Al$_{6}$NP$_{4}$As in P3m1, under an applied pressure of 2 GPa; r2SCAN; median optical transition energy: 5.452 eV